Compound, Case, Functional, Remark, Result
a-La18.18Si18.18O63.64, "Cu_Si defect, average over sites", HSE06, this method missed its lab check; a learned potential made the glass; only 3 of 6 sites gave a value, vertical level above valence band (charge -1 to 0) 0.00 eV; vertical level below conduction band (charge -1 to 0) 5.85 eV
a-Ta28.57O71.43, "I_O defect, average over sites", HSE06, this method missed its lab check; a learned potential made the glass, vertical level above valence band (charge 0 to +1) 3.31 eV; vertical level below conduction band (charge 0 to +1) 1.61 eV
a-Sc40O60, "Ge_Sc defect, average over sites", HSE06, this method missed its lab check; a learned potential made the glass, vertical level above valence band (charge 0 to +1) 2.04 eV; vertical level below conduction band (charge 0 to +1) 3.45 eV; vertical level above valence band (charge 0 to -1) 4.70 eV; vertical level below conduction band (charge 0 to -1) 0.79 eV; vertical level above valence band (charge -1 to 0) 1.38 eV; vertical level below conduction band (charge -1 to 0) 4.10 eV
a-La20Al20O60, "F_i defect, average over sites", HSE06, this method missed its lab check; a learned potential made the glass; only 1 of 6 sites gave a value, vertical level above valence band (charge -1 to 0) 0.05 eV; vertical level below conduction band (charge -1 to 0) 5.32 eV